DFT results

| crystal | symmetry | system | theory | remark | direct multiphonon capture cross-section at 300 K (hole capture at charge -1) [cm²] |
|---|---|---|---|---|---|
| α-Al2O3 | R-3c | interstitial O, net spin 0 μB at charge 0 and 1 μB at charge -1 | HISS + one-dimensional multiphonon theory with HSE06 coupling | one charge is never the lowest (negative U); other routes probably dominate; such values missed their lab check badly, and real capture can be far faster | 1.9e-19 |